| Formula | Space group | Case | Theory | Remark | Result |
|---|---|---|---|---|---|
| Na<sub>3</sub>SeH | Pm-3m | - | PBEsol | - | formation energy -0.69 eV per atom |
| TiPt2S2Se4 | P-3m1 | +2% biaxial strain in the (0001) plane | vdW-DF-cx | - | N(E) within ~0.2 eV of E<sub>F</sub> 0.369 states/eV per atom; strain energy E<sub>s</sub> 7.298 meV per atom; mean in-plane normal stress in the tension-positive convention 2.854 GPa |
| Pb3SeSTe | C2/c | - | SevenNet-0 (machine-learned potential) | - | formation energy -0.50 eV per atom |
| Sr<sub>3</sub>Pb<sub>3</sub>N<sub>2</sub>Bi<sub>2</sub> | P-3m1 | pressurized to 3 GPa | r2SCAN | - | volumetric change -6.973 % |
| HfBi2Sb | Cmc21 | - | LDA | doubtful: it includes the strain energy of another functional's geometry | formation energy -0.18 eV per atom |
| γ-ZrH | P4<sub>2</sub>/mmc | +0.8% isotropic strain within the (001) plane | PBEsol | - | lowest zone-centre optic mode frequency (negative when imaginary) 144.8 cm^-1 |
| Cd<sub>5</sub>Mg<sub>2</sub>Te<sub>7</sub> | R3m | - | HSE06 | - | calculated E<sub>gap</sub> 1.86 eV |
| CaTiP2O8 | C2/m | - | r2SCAN | - | shortest bond length from P to its first coordination sphere 1.496 Å; longest center-to-vertex distance in the P coordination polyhedron 1.555 Å |